{"compound": "Ba4In2Te3Se5", "space_group": "P1", "method": "HSE06", "remark": "doubtful: it includes the strain energy of another functional's geometry", "energy relative to the composition-weighted average of Ba2InTe4 and Ba2InSe4 in their P21/m forms [meV atom⁻¹]": 10.91}